Simulation summary

| compound | space group | system | method | remark | maximum zone-center phonon frequency (no LO-TO splitting) [cm-1] |
|---|---|---|---|---|---|
| Ta2Si | I4/mcm | +3% biaxial strain in the (001) plane, other dimensions held | GGA-PBEsol | without LO-TO splitting | 422 |
| Mg2Cd3S5 | R-3m | -1% biaxial strain in the (10-10) plane | GGA-PBEsol | without LO-TO splitting | 360 |
| MgPtCuIn | F-43m | - | HSE06 | without LO-TO splitting | 251 |
| tetragonal PdCu4 | I4/m, #87 | - | MACE-MPA-0 (machine-learned potential) | without LO-TO splitting | 207 |